DFT (r2SCAN) predicts that an O atom (bonded to 1 In and 2 Ga; 3.06 Å from the defect) at interstitial H (charge -1; as H on metal; nearest metals Ga at 1.9 Å, In at 1.9 Å, Ga at 3.2 Å, Ga at 3.2 Å and Ga at 3.4 Å) in InGaZnO4 in the amorphous phase (remark: such values missed their lab check; a learned potential made the glass; usually not the lowest form at this charge; includes a lasting rearrangement of the glass) has a nuclear quadrupole coupling constant C_Q of ¹⁷O of 4.93 MHz and a ηQ of 0.52.